compound; space group; system; theory; computed band gap [eV]; experiment
trigonal PdCuIn; No. 156; -; optB88-vdW; 0.00; -
monoclinic CrF₂ (chromium(II) fluoride); No. 14; +2.4% isotropic strain within the (100) plane; r2SCAN0; 5.01; -
tetragonal GeSi₇; No. 115; -; hybrid DFT (HSE06); 1.19; -
defect chalcopyrite CdAl2S4; I-4; +2% biaxial strain in the (110) plane, other dimensions held; rev-vdW-DF2; 2.55; unstrained CdAl2S4 (tetragonal, I-4): band gap 4.2 eV (approximate)
rhombohedral K₂WBr₃I₃; No. 160; -; DFT (PBEsol); 0.00; -
MgPb4Se3Te2; Cm; +2.25% shear strain between [100] and [010]; HSE06@PBE; 1.15; -
Ni3Pb2S2; R-3m; -; TPSS; 0.00; -
orthorhombic TiGe₂ (titanium digermanide); No. 71; in the unit cell of TiSi₂; DFT (PBEsol); 0.00; unstrained TiGe2 (Fddd): band gap 0 eV (metallic, no gap)